Computed values

| Formula | Symmetry | Functional | Reflectance at 450 nm [%] | Reflectance at 550 nm [%] | Reflectance at 633 nm [%] | Reflectance at 650 nm [%] |
|---|---|---|---|---|---|---|
| CoNi<sub>2</sub> | Cmcm, #63 | r²SCAN | 67 | 66 | 66 | 66 |
| Sn<sub>3</sub>Se<sub>2</sub>S | Immm, #71 | r2SCAN+rVV10 | 67 | 60 | 59 | 59 |
| Mo<sub>2</sub>Ga<sub>5</sub> | P4/mbm, #127 | r²SCAN | 51 | 51 | 56 | 56 |
| La<sub>3</sub>Au<sub>2</sub>Zn<sub>2</sub>Si<sub>4</sub> | Immm, #71 | r²SCAN | 50 | 52 | 50 | 50 |
| YZn<sub>4</sub>Ga<sub>2</sub> | Cmmm, #65 | r²SCAN | 60 | 63 | 61 | 60 |
| BiCu<sub>3</sub>O<sub>4</sub> | Pm-3n, #223 | r2SCAN+U | 28 | 23 | 19 | 19 |
| Ca4C3S | P1 | r²SCAN | 27 | 25 | 23 | 24 |
| ScNiIn<sub>2</sub> | Cmcm, #63 | r²SCAN | 46 | 49 | 52 | 52 |
| cubic Laves phase SrIr<sub>2</sub> | - | r²SCAN | 66 | 73 | 70 | 69 |
| PtRu2La6Cl3 | C2/m | r2SCAN+rVV10 | 37 | 36 | 37 | 37 |
| Nb12Ga3Si | Pmmm | r²SCAN | 53 | 58 | 57 | 57 |
| Sr<sub>2</sub>LaZn<sub>6</sub> | P6/mmm, #191 | r²SCAN | 60 | 64 | 71 | 72 |